r²SCAN+rVV10 gives Sn2LaSb2 (space group Cmcm, orthorhombic) a bandgap calculated with spin–orbit coupling (SOC) of 0.00 eV.

r2SCAN meta-GGA predicts that Mg7Sr2 (space group R-3m, rhombohedral) has a ρλ along the worst axis of 22.3 ×10⁻¹⁶ Ω m².

r2SCAN meta-GGA gives Ga2CuAgSe4 (space group I-4, tetragonal) a nearest-neighbour bond length d(Ga–Se) of 2.42 Å, a nearest-neighbour bond length d(Cu–Se) of 2.43 Å and a nearest-neighbour bond length d(Ag–Se) of 2.61 Å.

r2SCAN meta-GGA gives AgK2CsO2 (space group I4/mmm, tetragonal) a r2SCAN band gap before spin-orbit correction of 1.93 eV.